First-principles data

When Hhfac adsorbed on Rh(211) (Hhfac: hexafluoroacetylacetone (enol)) is calculated with detailed balance with unit sticking on rev-vdW-DF2 (remark: this method missed its lab check on binding energies), the log10 k_des(200 °C) in s⁻¹ is -3.8, the log10 k_des(300 °C) in s⁻¹ is 0.2 and the log10 k_des(400 °C) in s⁻¹ is 2.9.
We ran DFT (r2SCAN) on a Cd atom occupying a Ga lattice site (CdGa) in cubic GaAs and found that its r_min(Cd–As), charge state q = -1 is 2.56 Å and its Cd displacement from the ideal lattice site, charge state -1 is 0.03 Å.
We ran rev-vdW-DF2 on a 4-atom Au cluster on hydroxylated α-Al2O3(0001), with 15.3 bridging OH per nm² (unreacted with the surface) (remark: the same calculation in r2SCAN+rVV10 missed its lab check; the flat form may be barely stable, or a saddle; the flat form isn't level) and found that its energy of the heaped or upright form less the flat-lying form is -1.05 eV.
When rock salt Al0.67Sc0.33N with Mg on 6.25% of the cation sites and compensating vacancies on 2.08% of the N sites (stress-free, one quasi-random Al29Sc16Mg3N47 cell) is calculated with r²SCAN+rVV10 (remark: the same calculation in HSE06 missed its lab check), the calculated band gap (counting any defect levels) is 1.17 eV.
We ran r²SCAN on PBEsol geometries on substitutional Ta on the Ru site at a prismatic ⟨a⟩ edge dislocation in Ru (space group P6₃/mmc, No. 194) (Burgers vector 1/3⟨11-20⟩, line along [0001], glide plane (1-100), one defect per 8.5 Å of line) (remark: this method missed its lab check in other metals) and found that its dislocation binding energy Eb (Eb > 0 means attraction) is 1.12 eV.
We ran DFT (r2SCAN) on interstitially incorporated Co in amorphous CaMgSi₂O₆ (charge +1, mean over cells' lowest sites) (remark: a learned potential made the glass) and found that its Bader charge of Co is 0.77 e and its net magnetic moment (spin) is 2 Bohr magnetons.
We ran transition-state theory on ωB97M-V//r²SCAN+rVV10 on the reaction Mo(cht)(CO)2* + H2 → MoH(CO)2(cht·H)* on a-Si₃N₄ with 4.3 NH₂ and 4.3 NH groups per nm² after chemisorption of Mo(cht)(CO)₃ as Mo(cht)(CO)₂* with loss of CO (1.16 nm² cell, gas at 10 Pa) (remark: not checked against measurements; a lower path may exist; its edge-sharing tetrahedra may be unusually reactive; one patch of a glass that a learned potential made; the slab has a lower form) and found that its log10(k/s⁻¹) from the adsorbed state at 250 °C is 0.3.
When an O atom (bonded to 3 In and 1 Ga; 3.62 Å from the defect) at interstitial H (charge +1; as a hydroxyl; nearest metals In at 2.5 Å, In at 2.6 Å, In at 2.8 Å, Ga at 3.1 Å and In at 3.1 Å) in In-Ga-Zn oxide (amorphous, 4:1:1 metal atomic ratio) is calculated with DFT (r2SCAN) (remark: not checked against measurements; a learned potential made the glass; without the cell's charged background, about 0.2 eV higher per unit of positive charge; with the core hole its sign may differ), the initial-state ΔBE(O 1s) vs. the O mean in the defect-free film is -0.07 eV and the initial-state oxygen 1s core-electron binding energy minus that of the same atom without the defect is 0.05 eV.